DFT results

Q: What does PET-OMAD-S (machine-learned potential) give for ordered Ti0.5Hf0.5Si2 in F222?
A: The lowest zone-centre optic mode frequency (negative when imaginary) is 139.3 1/cm.

Task: estimate the GGA-PBEsol result for Li2NbBiO6 in R-3 (uniaxially strained by -0.75% along [0001]).
Answer: volume 11.2 Å³/atom